Computed values

dissociative ionization of gas-phase BCl2(NC4H8) by electron impact to give BCl(NC4H8)⁺ + Cl + 2e⁻, ligand: pyrrolidino; r2SCAN-D4//ωB97X-D3(BJ) (remark: not checked against measurements); thermochemical threshold energy at 0 K: 11.39 eV
gas-phase dissociative ionization e⁻ + SbCl3(OMe2) → SbCl2(OMe2)⁺ + Cl + 2 e⁻; PBE0-D3(BJ)//ωB97X-D3(BJ) (remark: not checked against measurements); thermochemical threshold energy at 0 K: 10.12 eV